r²SCAN run on orthorhombic Y₄Au₃Ge in Pmm2 finished: colour CIELAB (L*) = 76, colour CIELAB (a*) = 3, colour CIELAB (b*) = 6, colour CIELAB (C*) = 6
r²SCAN run on CaPb2UO6 in P21/c finished: electron density of states mass = 23 m_e, effective density of conduction states at 300 K = 2.8e+21 per cm³, distance to the next conduction band = 0.00 eV, hole mass = 1.3 m_e, hole density of states mass = 2.1 m_e, effective density of valence states at 300 K = 7.4e+19 per cm³
r2SCAN shifted to the HSE06 gap run on rhombohedral AmOF in R3̄m finished: refractive index at 589 nm (across c) = 1.96, refractive index at 589 nm (along c) = 1.90
r²SCAN run on cubic RuRhGaSn in F4̄3m finished: nearest neighbours (Rh–Ga) = 2.70 Å, nearest neighbours (Ru–Ga) = 2.70 Å, nearest neighbours (Ru–Sn) = 2.70 Å